According to rev-vdW-DF2//r²SCAN+rVV10, O adsorbed on clean Nb(110), coverage 9.8 nm⁻² (simulation cell with a 0.92 nm² cross-section parallel to the surface) (remark: r2SCAN+rVV10 missed its lab check on level shifts) has a WF of 4.88 eV and a Φ(modified) − Φ(unmodified) of 0.16 eV. According to RPBE//r²SCAN+rVV10, F adsorbed on clean Ag(111), coverage 20.8 nm⁻² (simulation cell with a 0.86 nm² cross-section parallel to the surface) (remark: a rebuilt layer, which a real surface needn't reach; r2SCAN+rVV10 missed its lab check on level shifts) has a WF of 6.68 eV and a Φ(modified) − Φ(unmodified) of 2.42 eV.